PET-OMat-S (machine-learned potential) predicts that PdK2C2 [P-3m1, #164] has an average volume per atom of 24.7 Å^3/atom.